Calculated properties

With r2SCAN+rVV10 with HSE06 band edges, we obtain for the point defect Mgᵢ in Mg₄Te₃S (space group Pmn2₁, #31) (at the allowed chemical potentials that minimize its formation energy) (remark: further charges may be stable) a defect formation energy E^f for a mid-gap Fermi level of 0.68 eV.
Calculations on the (001) face of Ta₂S (space group Pbcm, #57) (Ta-terminated, with S beneath) with r²SCAN yield a work function of 4.29 eV.
With r2SCAN+rVV10, we obtain for CdInICl₂ (space group P2₁/m, #11) a hull distance of 68 meV atom⁻¹, an atomisation energy per atom of 2.61 eV per atom, a crystallographic density D_x of 4.70 g/cm3 and a formation energy per atom including spin-orbit coupling of -0.990 eV per atom.
With r²SCAN, we obtain for the (101̄0) face of LaSi₁₀ (space group P6₃/mmc, #194) (terminated by 2 Si, with 2 Si and Si beneath and, on the other side, Si-terminated, with La beneath) a mean E_surf of 0.83 J m-2 and a mean tensile surface stress τ (in-plane average) of 1.8 N/m.
With r2SCAN+rVV10, we obtain for the (102) surface of SnGe3Te4 (space group Pmmm) (ending in SnGe3Te4 over SnGe3Te4) a surface energy γ of 0.35 J m-2.
Calculations on the (111) face of Fe₅B₂ (space group Cmmm, #65) (B-terminated, with Fe beneath) with r²SCAN yield a sphere-integrated magnetisation of the outermost iron atoms of 2.43 μB.
With r2SCAN with HSE06 band edges, we obtain for the point defect N_{O} in Sr₃SbBO₃ (space group P6₃/mmc, #194) (remark: further charges may be stable) an unpaired electron count at charge 0 of 1 and an unpaired electron count at charge -1 of 0.00.
With r2SCAN+rVV10, we obtain for Li₂SnGeCl₆ (space group R3, #146) a hull distance of 24 meV atom⁻¹, an atomisation energy per atom of 3.34 eV per atom, a crystallographic density D_x of 2.85 g/cm3 and a formation energy per atom including spin-orbit coupling of -1.477 eV per atom.
With r²SCAN, we obtain for the (112) face of lutetium tantalate (space group I4₁/a, #88) (O-terminated, with 2 O, O and Lu₂Ta₂ beneath) a shift of the outer O atoms toward the vacuum, relative to the slab midplane of 0.22 Å.
With HSE, we obtain for the point defect V_{Ba} in BaGa(BO₃)F₂ (space group P6₃/m, #176) a charge-state transition level (2+/+) referenced to the VBM of 0.51 eV, a charge-state transition level (2+/+) under the CBM of 6.71 eV, a charge-state transition level (+/2-) referenced to the VBM of 1.28 eV and a charge-state transition level (+/2-) under the CBM of 5.93 eV.
With r2SCAN+rVV10 with HSE06 band edges, we obtain for the point defect V_{Br} in C₁₉H₁₃BrO₃S (space group P1̄, #2) (in equilibrium with the competing phases the host would decompose into) a formation energy (charge 0, Fermi level at VBM) of 1.74 eV and a formation energy (charge -1, Fermi level at VBM) of 4.65 eV.
With r2SCAN+rVV10, we obtain for the (210) face of B1 lead(II) selenide (terminated by a half-occupied layer of PbSe, with PbSe beneath) a shift of the outer Se atoms toward the vacuum, relative to the slab midplane of -0.14 Å and a shift of the outer Pb atoms toward the vacuum, relative to the slab midplane of -0.19 Å.